First-principles data

Formula & Case & Theory & Remark & Result \\
\hline
gaseous NiO⁺ & quartet, cation of: nickel monoxide & ωB97X-D3(BJ) & - & zero-point energy 0.041 eV; harmonic wavenumber 660 cm-1 \\
NH2/NH-terminated β-Si3N4(0001) (6.0 NH2 nm⁻², 6.0 NH nm⁻²) & reaction N-H* + HfBr4 → N-HfBr3* + HBr (first ligand exchange), cell cross-section 1.50 nm² parallel to the surface & HSE06-D3(BJ)//r2SCAN+rVV10 & r2SCAN+rVV10 missed its lab check on barriers; a lower path may exist & transition-state energy (relative to the separated reactants) -0.84 eV; reverse barrier (from an intermediate) 0.70 eV \\